Computed values

We ran PBE+U+D3 on InVCl3 (P63/mmc) (remark: without LO-TO splitting) and found that its highest zone-center phonon frequency is 310 cm-1.
When HfMoO4(TeO3) (P3) is calculated with r2SCAN+D4 (remark: without LO-TO splitting), the highest zone-center phonon frequency is 993 cm-1.
We ran PBEsol+U on Al2VO3(OH)3 (P2_12_12_1) (remark: without LO-TO splitting) and found that its highest zone-center phonon frequency is 2329 cm-1.
When Rb6AlSb3 (P2_1/m) is calculated with r2SCAN+rVV10 (remark: without LO-TO splitting), the highest zone-center phonon frequency is 331 cm-1.
We ran r²SCAN on CuAu3S2 (P-1) (remark: without LO-TO splitting) and found that its highest zone-center phonon frequency is 409 cm-1.
We ran r²SCAN on sodium tricyanomethanide (NaC4N3) (R-3c) (remark: without LO-TO splitting) and found that its highest zone-center phonon frequency is 2283 cm-1.
When CmBO3 (Pnma) is calculated with PBE+U (remark: without LO-TO splitting), the highest zone-center phonon frequency is 1354 cm-1.
We ran HSE on LaB3O6 (R3) (remark: without LO-TO splitting) and found that its highest zone-center phonon frequency is 1081 cm-1.
We ran r²SCAN on CsLuS2 (P63/mmc) (remark: without LO-TO splitting) and found that its highest zone-center phonon frequency is 289 cm-1.
When caesium cadmium chloride (CsCdCl3) (P4/mmm) is calculated with r2SCAN+rVV10 (remark: without LO-TO splitting), the highest zone-center phonon frequency is 303 cm-1.
We ran r²SCAN on K2AgAuO4 (Immm) (remark: without LO-TO splitting) and found that its highest zone-center phonon frequency is 602 cm-1.
We ran HSE on BeB2O4 (Cc) (remark: without LO-TO splitting) and found that its highest zone-center phonon frequency is 1273 cm-1.